DFT results

formula  case  theory  remark  result
the reaction NiCp(NO)* → Ni(Cp)* + NO* on Al-terminated NiAl(100)  -  rev-vdW-DF2  this method missed its lab check; an adsorbate's ring lies on the surface, and has nearly left its metal; it probably has a faster way to split; no saddle, as the path falls straight to the products  energy of the highest point on the proposed path relative to the adsorbed reactant 0.01 eV
clean β-Si3N4(10-10) slab  surface N atom (bonded to 2 Si, and to Si of the adsorbate; level with the adsorbate-free surface's top heavy atom) beside reacted SiH4 (split into SiH3 (on N) and H (on Si)), coverage 0.76 per nm²  HSE06 ΔSCF on r2SCAN+rVV10 geometries  its lab check passed, but had no case like this; other products may be lower  N 1s binding energy (referenced to the vacuum level of the adsorbate-free surface, calibrated to one measured line) 403.14 eV; N 1s core-level shift with respect to the substrate line -0.44 eV